Relaxed structures from a DFT study of an O vacancy near the interface of amorphous Al2O3 on SnO(001)

They can include metastable forms and reference structures, such as a clean host or a free molecule. Learned potentials proposed many of the starting structures, and made any amorphous part.

A periodic cell (Al50O122Sn48, charge +2), relaxed in r2SCAN+rVV10:
220
Lattice="10.7281 0 0 0 10.7281 0 0 0 28.4067" pbc="T T T"
Sn 6.587 8.207 0.169
Sn 10.13 4.747 1.5
Sn 6.984 1.767 1.6
Sn 4.468 4.659 1.587
Sn 1.863 2.125 1.679
O 5.219 8.311 1.674
Sn 4.165 10.219 1.717
Sn 9.767 10.215 1.652
Sn 1.768 7.628 1.814
O 5.833 0.261 2.693
O 8.697 3.809 2.732
O 5.885 5.724 2.702
O 3.134 6.219 2.703
O 0.421 0.877 2.777
O 0.641 3.553 2.783
O 0.328 6.267 2.769
O 5.941 3.033 2.913
O 0.391 8.938 2.919
O 8.476 8.92 2.874
O 3.089 0.921 3.03
O 8.407 0.937 2.965
O 3.301 3.567 3.033
O 3.021 8.982 2.997
Sn 4.806 7.399 3.538
Sn 9.865 2.273 3.938
Sn 7.087 4.532 3.933
Sn 1.888 4.899 4.01
Sn 9.802 7.675 3.995
Sn 7.261 10.17 4.062
Sn 1.7 10.284 4.114
Sn 4.412 2.153 4.183
Sn 7.195 1.983 6.549
Sn 1.821 2.079 6.545
Sn 9.94 4.709 6.543
Sn 1.815 7.437 6.539
Sn 4.429 10.058 6.524
Sn 4.586 4.712 6.557
Sn 7.191 7.341 6.554
Sn 9.78 10.038 6.572
O 5.786 0.65 7.633
O 0.406 0.706 7.567
O 8.598 3.305 7.63
O 3.23 6.092 7.592
O 5.772 8.688 7.626
O 8.462 0.624 7.715
O 3.087 0.72 7.681
O 5.915 3.329 7.682
O 0.55 3.389 7.738
O 3.242 3.408 7.663
O 5.908 5.994 7.731
O 8.596 6 7.683
O 0.565 6.079 7.682
O 8.471 8.684 7.737
O 0.405 8.752 7.666
O 3.089 8.755 7.733
Sn 4.509 2.008 8.831
Sn 9.876 1.999 8.825
Sn 1.904 4.742 8.833
Sn 7.265 4.651 8.848
Sn 4.501 7.381 8.838
Sn 7.097 10.024 8.846
Sn 1.753 10.102 8.83
Sn 9.877 7.362 8.861
Sn 1.841 1.891 11.295
Sn 9.989 4.521 11.269
Sn 4.673 4.615 11.31
Sn 1.928 7.325 11.328
Sn 7.154 7.303 11.331
Sn 9.766 9.993 11.323
Sn 7.177 1.898 11.363
Sn 4.401 9.979 11.412
O 3.307 3.247 12.331
O 8.665 5.907 12.336
O 0.377 0.586 12.361
O 8.643 3.222 12.411
O 0.63 5.931 12.418
O 3.312 5.961 12.394
O 0.393 8.611 12.414
O 8.411 0.518 12.528
O 5.743 0.591 12.495
O 0.597 3.24 12.48
O 5.997 5.943 12.521
O 5.785 8.641 12.472
O 3.051 0.599 12.564
O 5.959 3.272 12.554
O 3.091 8.639 12.643
O 8.464 8.557 12.589
Sn 9.905 7.219 13.379
Sn 2.005 4.548 13.534
Sn 7.324 4.585 13.648
Sn 9.905 1.921 13.653
Sn 4.493 1.961 13.684
Sn 4.534 7.262 13.723
Sn 1.705 10.008 13.704
Sn 7.087 9.966 13.686
O 10.472 4.532 15.602
Al 10.387 6.493 15.883
O 1.491 6.224 16.061
O 3.057 8.772 16.388
Al 1.35 4.499 16.536
O 0.084 8.168 16.647
O 8.924 6.023 16.902
Al 1.861 7.689 16.945
O 2.575 3.451 17.025
Al 9.504 4.343 17.076
O 8.849 0.009 17.278
O 0.531 1.586 17.282
O 8.597 2.931 17.539
O 5.782 4.004 17.628
Al 9.835 9.257 17.611
Al 3.836 9.754 17.563
Al 9.661 1.486 17.844
Al 2.155 1.969 17.795
O 3.358 0.669 17.885
O 5.617 9.367 17.95
O 0.253 4.658 18.047
O 8.277 8.5 17.951
Al 7.295 10.177 18.154
Al 6.925 2.933 18.334
Al 8.324 6.806 18.365
O 4.328 6.643 18.461
O 1.688 7.059 18.642
O 6.658 1.195 18.677
O 6.722 6.589 18.899
Al 5.499 7.86 18.938
Al 5.696 5.097 18.982
O 3.013 9.274 19.082
O 10.672 9.394 19.185
Al 0.452 5.871 19.354
O 9.536 1.21 19.567
O 9.414 6.139 19.579
O 2.157 1.907 19.665
Al 3.189 6.121 19.664
Al 2.971 0.24 19.795
O 7.037 4.02 19.78
Al 1.528 8.538 19.907
O 7.638 10.084 19.947
O 1.843 4.985 20.213
Al 6.377 0.746 20.443
O 4.52 5.091 20.402
Al 9.498 10.048 20.417
O 4.512 0.551 20.65
O 5.638 8.362 20.669
Al 2.047 3.264 20.795
O 0.496 7.237 20.775
Al 9.93 2.002 21.034
O 2.948 7.307 21.017
O 1.834 9.958 21.066
Al 9.379 6.649 21.348
O 8.902 8.435 21.282
O 6.205 2.251 21.44
Al 7.202 3.845 21.544
Al 7.187 8.965 21.485
O 0.514 3.028 21.578
O 10.022 0.379 21.797
O 3.505 3.128 21.815
O 8.788 3.088 21.846
O 7.825 5.736 21.881
Al 4.41 7.89 21.869
Al 4.574 1.757 21.963
Al 1.449 6.367 22.053
O 6.803 10.632 22.088
Al 4.291 4.808 22.189
O 10.533 5.548 22.364
O 4.934 6.457 22.693
Al 2.045 9.431 22.714
Al 10.053 3.865 22.916
O 2.593 5.238 22.93
O 3.813 9.195 22.925
O 5.956 4.28 23.023
O 6.887 8.165 23.043
Al 6.668 6.275 23.1
O 1.474 7.79 23.218
Al 10.477 0.562 23.493
Al 7.357 0.596 23.57
O 4.374 1.058 23.581
O 1.325 10.568 23.831
O 10.48 2.273 23.926
O 8.92 10.68 24.095
O 7.239 2.226 24.19
Al 4.628 9.962 24.299
O 9.071 4.359 24.37
Al 2.634 4.754 24.647
Al 5.817 3.299 24.692
O 3.981 3.608 24.742
O 7.031 6.562 24.828
Al 6.893 8.393 24.812
O 6.393 10.339 24.773
Al 1.451 7.381 24.915
Al 3.714 1.774 25.142
O 5.09 8.364 25.177
O 1.057 4.244 25.254
O 2.908 6.371 25.441
Al 8.336 2.973 25.456
O 10.676 6.664 25.464
Al 0.449 2.477 25.583
O 3.605 10.569 25.648
O 2.062 1.773 25.694
Al 10.094 4.969 25.699
O 1.43 8.848 25.792
Al 1.636 10.677 25.769
O 8.434 8.798 25.942
Al 9.072 10.546 25.869
O 10.657 0.542 25.969
O 5.267 1.915 25.987
O 6.89 4.013 25.954
Al 7.078 5.703 26.338
Al 4.287 7.239 26.267
Al 6.314 0.583 26.386
O 7.987 1.072 26.472
O 9.81 3.269 26.472
Al 9.576 7.522 26.618
O 8.755 5.95 26.853
O 5.71 6.557 27.171
O 3.402 8.224 27.443
Al 3.811 9.984 27.387
O 5.63 10.095 27.493
Al 1.533 8.668 27.588
O 2.052 10.385 27.644
O 10.594 8.177 27.854

A periodic cell (Al50O122Sn48, charge -1, net moment 1 μB), relaxed in r2SCAN+rVV10:
220
Lattice="10.7281 0 0 0 10.7281 0 0 0 28.4067" pbc="T T T"
Sn 1.61 2.073 1.746
Sn 6.973 2.05 1.747
Sn 4.506 4.672 1.738
Sn 7.149 7.433 1.71
Sn 9.64 10.14 1.708
Sn 9.81 4.874 1.785
Sn 1.822 7.473 1.883
Sn 4.211 10.054 1.904
O 8.405 3.462 2.806
O 5.665 8.682 2.812
O 0.301 8.797 2.795
O 5.541 0.657 2.889
O 0.188 0.754 2.888
O 3.072 3.366 2.868
O 6.005 5.999 2.871
O 0.647 6.115 2.946
O 3.294 6.071 2.875
O 8.34 8.822 2.94
O 2.845 0.691 2.985
O 8.221 0.781 2.959
O 5.738 3.33 3.048
O 0.368 3.449 2.988
O 2.992 8.731 3.181
Sn 9.698 7.33 3.976
Sn 4.291 2.017 4.104
Sn 9.678 2.107 4.056
Sn 1.818 4.697 4.087
Sn 7.132 4.656 4.107
Sn 4.508 7.356 4.108
Sn 1.498 10.11 4.116
Sn 6.975 10.107 4.07
Sn 1.728 1.921 6.514
Sn 7.096 1.948 6.519
Sn 4.565 4.601 6.529
Sn 9.932 4.618 6.523
Sn 1.79 7.283 6.504
Sn 7.177 7.32 6.527
Sn 4.34 9.964 6.515
Sn 9.696 9.953 6.495
O 0.294 0.573 7.621
O 5.663 0.591 7.617
O 3.179 3.25 7.602
O 8.539 3.282 7.609
O 3.239 5.928 7.639
O 8.601 5.97 7.634
O 0.359 8.624 7.591
O 5.729 8.638 7.619
O 2.975 0.569 7.701
O 8.335 0.608 7.7
O 0.489 3.26 7.737
O 0.563 5.945 7.714
O 5.923 5.953 7.689
O 3.047 8.607 7.743
O 5.856 3.27 7.758
O 8.415 8.65 7.765
Sn 4.413 1.911 8.822
Sn 9.775 1.912 8.806
Sn 1.882 4.592 8.822
Sn 7.244 4.617 8.822
Sn 4.484 7.281 8.816
Sn 9.855 7.293 8.824
Sn 1.655 9.955 8.808
Sn 7.021 9.992 8.824
Sn 1.834 1.756 11.223
Sn 10.004 4.415 11.207
Sn 4.681 4.465 11.249
Sn 1.955 7.153 11.239
Sn 9.773 9.891 11.227
Sn 7.169 1.804 11.286
Sn 7.189 7.192 11.25
Sn 4.422 9.839 11.305
O 0.366 0.46 12.342
O 3.295 3.092 12.308
O 8.695 5.821 12.316
O 0.421 8.491 12.309
O 5.738 0.469 12.43
O 0.597 3.119 12.448
O 8.638 3.14 12.37
O 0.66 5.814 12.425
O 3.337 5.788 12.369
O 5.811 8.525 12.419
O 3.048 0.438 12.491
O 8.406 0.443 12.469
O 6.023 5.83 12.459
O 5.952 3.15 12.551
O 3.115 8.471 12.56
O 8.493 8.478 12.551
Sn 9.939 7.138 13.322
Sn 2.011 4.409 13.495
Sn 4.487 1.801 13.618
Sn 9.887 1.805 13.587
Sn 7.335 4.484 13.595
Sn 4.564 7.133 13.638
Sn 1.716 9.851 13.599
Sn 7.097 9.864 13.612
O 10.511 4.553 15.605
Al 10.428 6.519 15.851
O 1.536 6.253 16.044
O 3.114 8.797 16.423
Al 1.404 4.523 16.497
O 0.127 8.191 16.656
O 8.968 6.056 16.901
Al 1.905 7.712 16.933
O 2.623 3.495 17.055
Al 9.559 4.381 17.08
O 8.913 0.049 17.309
O 0.591 1.616 17.313
O 8.659 2.971 17.575
Al 9.897 9.292 17.624
Al 3.894 9.788 17.579
O 5.83 4.038 17.669
Al 2.215 2.008 17.814
O 3.415 0.704 17.899
Al 9.723 1.525 17.877
O 0.309 4.703 18.038
O 8.337 8.54 17.96
O 5.679 9.407 17.976
Al 7.359 10.214 18.173
Al 6.988 2.978 18.369
Al 8.385 6.844 18.365
O 4.398 6.681 18.488
O 1.754 7.102 18.641
O 6.729 1.235 18.696
O 6.787 6.637 18.916
Al 5.76 5.145 19.014
Al 5.56 7.904 18.971
O 3.09 9.312 19.107
O 0.005 9.433 19.201
Al 0.519 5.908 19.348
O 9.61 1.243 19.602
O 9.479 6.187 19.58
O 2.222 1.941 19.681
Al 3.253 6.158 19.684
Al 3.037 0.276 19.816
O 7.109 4.08 19.801
Al 1.603 8.574 19.921
O 7.701 10.117 19.963
O 1.91 5.011 20.185
O 4.588 5.145 20.431
Al 9.56 10.085 20.444
Al 6.447 0.782 20.463
O 4.583 0.583 20.653
O 5.7 8.398 20.703
Al 2.113 3.308 20.805
O 0.562 7.278 20.771
O 3.011 7.354 21.029
Al 10.001 2.03 21.078
O 1.903 9.997 21.082
O 8.96 8.473 21.305
O 6.26 2.299 21.422
Al 9.433 6.686 21.355
Al 7.246 9.006 21.531
O 0.591 3.062 21.599
Al 7.262 3.889 21.57
O 10.075 0.405 21.835
O 3.577 3.169 21.803
O 8.864 3.153 21.829
O 7.879 5.809 21.892
Al 4.471 7.925 21.908
Al 4.638 1.793 21.968
Al 1.497 6.432 22.075
O 6.874 10.682 22.102
Al 4.355 4.844 22.223
O 10.592 5.591 22.35
O 5 6.495 22.73
Al 2.105 9.485 22.743
Al 10.121 3.909 22.932
O 2.641 5.289 22.898
O 6.029 4.324 23.009
O 3.868 9.217 22.963
Al 6.743 6.342 23.144
O 6.925 8.236 23.095
O 1.502 7.849 23.23
Al 7.395 0.604 23.62
Al 10.513 0.574 23.554
O 4.4 1.077 23.558
O 1.379 10.618 23.844
O 10.503 2.297 23.928
O 7.301 2.264 24.124
O 8.957 10.672 24.128
O 9.122 4.4 24.344
Al 4.673 9.97 24.368
O 4.008 3.67 24.649
Al 2.667 4.823 24.632
Al 5.873 3.348 24.677
O 7.154 6.618 24.85
O 6.422 10.392 24.825
Al 1.456 7.445 24.942
Al 6.941 8.431 24.903
Al 3.745 1.821 25.102
O 1.08 4.297 25.193
O 5.143 8.393 25.248
Al 8.396 2.977 25.431
O 2.899 6.434 25.414
O 10.677 6.719 25.46
Al 0.497 2.54 25.577
O 3.615 10.614 25.645
O 2.104 1.834 25.701
Al 10.092 5.025 25.705
O 1.443 8.907 25.819
Al 1.697 10.723 25.825
O 5.307 2.03 25.89
O 6.99 4.018 25.903
Al 9.102 10.588 25.921
O 10.7 0.583 25.961
O 8.475 8.851 26.027
Al 4.327 7.209 26.309
Al 6.328 0.734 26.435
O 8.032 1.18 26.421
Al 7.073 5.701 26.357
O 9.862 3.317 26.45
Al 9.599 7.544 26.678
O 8.781 5.965 26.859
O 5.557 6.224 26.998
O 3.434 8.244 27.441
Al 3.889 10.002 27.435
Al 1.607 8.683 27.623
O 5.546 10.481 27.587
O 2.126 10.41 27.686
O 10.68 8.154 27.883

A periodic cell (Al50O122Sn48), relaxed in r2SCAN+rVV10:
220
Lattice="10.7281 0 0 0 10.7281 0 0 0 28.4067" pbc="T T T"
Sn 1.681 2.015 1.72
Sn 7.031 2.003 1.716
Sn 4.564 4.617 1.708
Sn 9.886 4.831 1.748
Sn 7.195 7.393 1.682
Sn 9.693 10.098 1.675
Sn 1.865 7.419 1.865
Sn 4.256 9.999 1.885
O 8.483 3.432 2.773
O 6.051 5.957 2.848
O 5.71 8.634 2.806
O 0.34 8.756 2.781
O 5.597 0.608 2.865
O 0.245 0.71 2.866
O 3.145 3.309 2.857
O 3.343 6.005 2.858
O 8.385 8.788 2.918
O 2.9 0.64 2.991
O 8.273 0.753 2.955
O 5.811 3.284 3.03
O 0.443 3.406 2.96
O 0.689 6.076 2.957
O 3.03 8.668 3.185
Sn 9.743 7.296 3.949
Sn 9.742 2.068 4.017
Sn 7.026 10.065 4.038
Sn 4.362 1.968 4.076
Sn 1.884 4.646 4.056
Sn 7.209 4.627 4.057
Sn 4.557 7.298 4.077
Sn 1.545 10.059 4.093
Sn 1.756 1.908 6.522
Sn 7.121 1.944 6.527
Sn 4.584 4.593 6.533
Sn 9.951 4.616 6.527
Sn 1.8 7.274 6.51
Sn 7.187 7.318 6.532
Sn 9.716 9.949 6.502
Sn 4.357 9.955 6.525
O 0.322 0.565 7.629
O 5.689 0.584 7.618
O 3.204 3.238 7.617
O 8.566 3.281 7.617
O 3.252 5.915 7.643
O 8.614 5.968 7.637
O 0.371 8.616 7.6
O 5.74 8.632 7.633
O 3.003 0.557 7.719
O 8.36 0.607 7.714
O 0.515 3.254 7.736
O 0.576 5.939 7.727
O 5.937 5.948 7.699
O 3.058 8.596 7.748
O 5.882 3.264 7.768
O 8.427 8.647 7.771
Sn 4.442 1.9 8.821
Sn 9.804 1.91 8.803
Sn 1.904 4.583 8.816
Sn 7.266 4.615 8.818
Sn 4.496 7.27 8.816
Sn 9.868 7.288 8.824
Sn 1.674 9.943 8.811
Sn 7.042 9.986 8.825
Sn 1.795 1.792 11.285
Sn 4.652 4.514 11.309
Sn 9.967 4.463 11.261
Sn 1.919 7.209 11.304
Sn 7.144 7.248 11.32
Sn 9.721 9.936 11.3
Sn 7.125 1.851 11.357
Sn 4.37 9.884 11.391
O 3.268 3.132 12.334
O 0.32 0.505 12.387
O 8.605 3.187 12.412
O 3.305 5.839 12.407
O 0.623 5.855 12.45
O 8.659 5.871 12.351
O 0.379 8.533 12.355
O 5.691 0.518 12.486
O 8.359 0.488 12.527
O 0.564 3.161 12.485
O 5.99 5.874 12.507
O 5.765 8.572 12.485
O 3 0.482 12.561
O 5.919 3.2 12.608
O 3.07 8.517 12.634
O 8.451 8.526 12.605
Sn 9.902 7.178 13.373
Sn 1.979 4.452 13.537
Sn 9.854 1.859 13.644
Sn 4.445 1.859 13.682
Sn 7.306 4.535 13.651
Sn 4.519 7.171 13.711
Sn 1.665 9.896 13.675
Sn 7.053 9.913 13.68
O 10.497 4.571 15.623
Al 10.418 6.533 15.892
O 1.527 6.265 16.062
O 3.101 8.811 16.414
Al 1.385 4.538 16.539
O 0.119 8.205 16.668
O 8.953 6.067 16.919
O 2.611 3.499 17.048
Al 1.9 7.725 16.955
Al 9.54 4.392 17.1
O 8.899 0.057 17.31
O 0.575 1.632 17.308
O 8.642 2.977 17.574
Al 9.883 9.302 17.64
Al 3.88 9.798 17.584
O 5.821 4.048 17.671
Al 2.2 2.015 17.818
O 3.403 0.715 17.895
Al 9.708 1.533 17.881
O 8.322 8.548 17.967
O 5.662 9.414 17.979
O 0.292 4.714 18.056
Al 7.344 10.223 18.182
Al 6.973 2.984 18.376
Al 8.367 6.855 18.386
O 4.373 6.698 18.49
O 6.714 1.241 18.7
O 1.734 7.112 18.654
O 6.766 6.646 18.922
Al 5.748 5.149 19.023
Al 5.541 7.913 18.98
O 3.063 9.324 19.103
O 10.717 9.442 19.213
Al 0.503 5.921 19.371
O 9.594 1.256 19.604
O 9.463 6.195 19.595
O 2.207 1.95 19.683
Al 3.241 6.167 19.695
Al 3.021 0.285 19.823
O 7.096 4.087 19.806
Al 1.587 8.584 19.934
O 7.686 10.126 19.971
O 1.897 5.02 20.194
O 4.577 5.156 20.437
Al 6.434 0.789 20.471
Al 9.542 10.091 20.455
O 4.569 0.591 20.657
O 5.684 8.407 20.71
Al 2.1 3.314 20.813
O 0.547 7.287 20.784
O 2.996 7.365 21.037
Al 9.986 2.042 21.08
O 1.893 10.008 21.091
O 8.944 8.482 21.314
O 6.249 2.307 21.428
Al 9.417 6.695 21.371
Al 7.229 9.013 21.541
O 0.578 3.068 21.608
Al 7.25 3.898 21.578
O 10.059 0.417 21.837
O 3.565 3.177 21.809
O 8.851 3.163 21.839
O 7.864 5.816 21.902
Al 4.457 7.931 21.917
Al 4.627 1.801 21.973
Al 1.484 6.44 22.086
O 6.861 10.69 22.111
Al 4.343 4.851 22.231
O 10.58 5.599 22.361
O 4.986 6.502 22.741
Al 2.095 9.496 22.752
Al 10.109 3.917 22.941
O 2.628 5.296 22.906
O 6.018 4.331 23.019
O 3.856 9.225 22.971
O 6.911 8.244 23.106
Al 6.729 6.35 23.155
O 1.491 7.86 23.238
Al 7.388 0.614 23.626
Al 10.5 0.586 23.55
O 4.391 1.084 23.565
O 10.49 2.305 23.942
O 1.363 10.628 23.852
O 7.293 2.273 24.137
O 8.951 10.683 24.138
O 9.114 4.41 24.357
Al 4.669 9.981 24.366
Al 2.655 4.829 24.638
Al 5.865 3.357 24.685
O 3.999 3.679 24.656
O 6.417 10.401 24.835
O 7.145 6.628 24.862
Al 1.45 7.451 24.946
Al 6.936 8.441 24.913
Al 3.735 1.835 25.104
O 1.071 4.304 25.207
O 5.137 8.406 25.262
Al 8.388 2.989 25.44
O 2.893 6.441 25.42
O 10.674 6.726 25.476
Al 0.486 2.546 25.589
O 3.603 10.616 25.643
O 2.096 1.841 25.71
Al 10.088 5.032 25.715
Al 1.684 0.007 25.823
O 1.423 8.917 25.822
O 5.295 2.038 25.898
O 6.98 4.028 25.915
Al 9.095 10.601 25.927
O 10.692 0.595 25.989
O 8.475 8.861 26.044
Al 4.324 7.21 26.31
Al 6.319 0.743 26.438
O 8.022 1.188 26.437
Al 7.068 5.711 26.366
O 9.853 3.327 26.466
Al 9.599 7.553 26.691
O 8.775 5.976 26.878
O 5.556 6.238 27.021
O 3.424 8.245 27.439
Al 3.884 10 27.406
Al 1.604 8.688 27.611
O 5.53 10.501 27.602
O 2.128 10.41 27.698
O 10.688 8.145 27.911

A periodic cell (Al50O122Sn48, charge +1, net moment 1 μB), relaxed in r2SCAN+rVV10:
220
Lattice="10.7281 0 0 0 10.7281 0 0 0 28.4067" pbc="T T T"
Sn 7.026 7.49 1.552
Sn 9.701 10.054 1.618
Sn 1.718 1.964 1.679
Sn 7.03 1.99 1.689
Sn 4.582 4.612 1.671
Sn 9.959 4.704 1.706
Sn 1.869 7.388 1.84
Sn 4.223 10.032 1.852
O 5.606 0.623 2.841
O 0.268 0.656 2.812
O 3.167 3.298 2.82
O 8.514 3.434 2.782
O 3.37 6 2.832
O 6.135 5.982 2.789
O 0.304 8.703 2.81
O 5.657 8.652 2.759
O 8.34 8.694 2.842
O 8.291 0.712 2.899
O 0.466 3.345 2.912
O 0.683 6.012 2.909
O 2.908 0.642 3.005
O 5.827 3.3 3.028
O 2.999 8.661 3.171
Sn 9.755 7.318 3.894
Sn 9.759 2.007 3.99
Sn 1.906 4.614 4.031
Sn 7.182 4.606 4.047
Sn 7.032 10.054 3.999
Sn 4.369 1.971 4.073
Sn 4.529 7.315 4.066
Sn 1.551 10.052 4.096
Sn 1.759 1.892 6.514
Sn 7.123 1.927 6.522
Sn 4.585 4.584 6.532
Sn 9.949 4.575 6.531
Sn 1.788 7.248 6.523
Sn 7.181 7.294 6.539
Sn 4.364 9.946 6.519
Sn 9.715 9.901 6.518
O 0.322 0.524 7.595
O 5.698 0.581 7.597
O 3.209 3.231 7.593
O 8.568 3.24 7.613
O 3.24 5.913 7.614
O 8.609 5.932 7.618
O 0.363 8.572 7.612
O 5.735 8.626 7.627
O 3.01 0.545 7.695
O 8.37 0.56 7.664
O 0.518 3.214 7.735
O 5.886 3.256 7.745
O 0.569 5.899 7.718
O 5.927 5.938 7.699
O 3.049 8.585 7.71
O 8.424 8.611 7.777
Sn 4.446 1.892 8.815
Sn 9.81 1.869 8.799
Sn 1.904 4.558 8.818
Sn 7.263 4.592 8.824
Sn 9.857 7.244 8.839
Sn 4.487 7.26 8.815
Sn 1.68 9.926 8.807
Sn 7.043 9.968 8.825
Sn 1.794 1.776 11.294
Sn 9.968 4.439 11.27
Sn 4.654 4.504 11.318
Sn 1.913 7.195 11.309
Sn 7.138 7.231 11.329
Sn 9.717 9.913 11.305
Sn 7.124 1.837 11.365
Sn 4.365 9.874 11.401
O 3.269 3.121 12.327
O 8.657 5.849 12.339
O 0.316 0.485 12.378
O 8.605 3.163 12.413
O 0.618 5.832 12.438
O 3.303 5.833 12.4
O 0.374 8.51 12.351
O 5.688 0.509 12.485
O 8.356 0.463 12.517
O 0.564 3.138 12.489
O 5.988 5.862 12.514
O 5.759 8.56 12.482
O 2.996 0.47 12.563
O 5.92 3.19 12.607
O 3.063 8.508 12.629
O 8.445 8.503 12.598
Sn 9.897 7.155 13.373
Sn 1.977 4.44 13.543
Sn 9.856 1.837 13.651
Sn 4.442 1.851 13.689
Sn 7.306 4.52 13.66
Sn 4.511 7.161 13.719
Sn 1.661 9.88 13.683
Sn 7.05 9.897 13.683
O 10.498 4.569 15.619
Al 10.418 6.53 15.896
O 1.527 6.264 16.056
O 3.095 8.815 16.4
Al 1.38 4.541 16.55
O 0.115 8.204 16.657
O 8.949 6.067 16.913
O 2.611 3.499 17.037
Al 1.898 7.727 16.95
Al 9.534 4.391 17.096
O 8.892 0.057 17.295
O 0.567 1.642 17.293
O 8.633 2.977 17.56
Al 9.875 9.302 17.629
Al 3.873 9.8 17.575
O 5.815 4.053 17.657
Al 2.193 2.017 17.809
O 3.395 0.717 17.885
Al 9.7 1.533 17.866
O 8.315 8.549 17.959
O 5.655 9.416 17.97
O 0.285 4.717 18.055
Al 7.336 10.226 18.174
Al 6.964 2.986 18.364
Al 8.36 6.856 18.379
O 4.364 6.702 18.48
O 1.726 7.114 18.647
O 6.706 1.244 18.69
O 6.758 6.647 18.914
Al 5.741 5.152 19.011
Al 5.535 7.915 18.971
O 3.053 9.327 19.093
O 10.709 9.446 19.202
Al 0.495 5.927 19.369
O 9.585 1.26 19.589
O 9.455 6.198 19.589
O 2.199 1.955 19.674
Al 3.234 6.171 19.687
Al 3.014 0.289 19.813
O 7.089 4.088 19.795
Al 1.576 8.59 19.924
O 7.678 10.13 19.963
O 1.889 5.027 20.194
O 4.571 5.161 20.43
Al 9.533 10.097 20.441
Al 6.426 0.794 20.461
O 4.561 0.597 20.65
O 5.678 8.409 20.703
Al 2.092 3.318 20.806
O 0.539 7.293 20.778
O 2.989 7.367 21.031
Al 9.976 2.052 21.061
O 1.884 10.014 21.082
O 8.937 8.489 21.308
O 6.244 2.311 21.424
Al 9.411 6.702 21.364
Al 7.223 9.018 21.531
O 0.569 3.071 21.602
Al 7.243 3.904 21.566
O 10.048 0.427 21.822
O 3.556 3.183 21.806
O 8.842 3.166 21.834
O 7.859 5.82 21.898
Al 4.45 7.934 21.906
Al 4.62 1.808 21.962
Al 1.48 6.443 22.074
O 6.852 10.694 22.106
Al 4.337 4.858 22.223
O 10.574 5.605 22.358
O 4.98 6.509 22.738
Al 2.087 9.501 22.74
Al 10.101 3.923 22.929
O 2.622 5.303 22.906
O 6.012 4.336 23.016
O 3.849 9.229 22.962
Al 6.723 6.356 23.147
O 6.906 8.251 23.102
O 1.486 7.865 23.229
Al 10.494 0.6 23.526
Al 7.387 0.625 23.613
O 4.391 1.092 23.558
O 1.352 10.634 23.845
O 10.486 2.313 23.943
O 7.292 2.279 24.143
O 8.951 10.698 24.133
Al 4.67 9.994 24.343
O 9.114 4.417 24.357
Al 2.654 4.836 24.633
Al 5.864 3.366 24.678
O 3.997 3.687 24.658
O 6.417 10.41 24.83
O 7.136 6.636 24.86
Al 1.452 7.456 24.932
Al 6.935 8.451 24.904
Al 3.733 1.849 25.092
O 1.073 4.311 25.218
O 5.136 8.422 25.268
Al 8.387 3.003 25.436
O 2.895 6.448 25.42
O 10.679 6.735 25.479
Al 0.484 2.554 25.586
O 3.598 10.619 25.625
O 2.095 1.846 25.701
Al 10.094 5.04 25.707
Al 1.675 0.018 25.796
O 1.422 8.925 25.809
O 5.289 2.043 25.897
O 6.975 4.037 25.917
Al 9.094 10.615 25.918
O 10.69 0.603 26.006
O 8.478 8.872 26.045
Al 4.327 7.216 26.303
Al 6.316 0.746 26.426
Al 7.07 5.722 26.362
O 8.018 1.19 26.45
O 9.851 3.338 26.472
Al 9.603 7.563 26.684
O 8.775 5.99 26.884
O 5.566 6.263 27.041
O 3.423 8.249 27.442
Al 3.882 10.005 27.36
Al 1.605 8.701 27.584
O 5.521 10.516 27.609
O 2.133 10.417 27.692
O 10.696 8.149 27.917
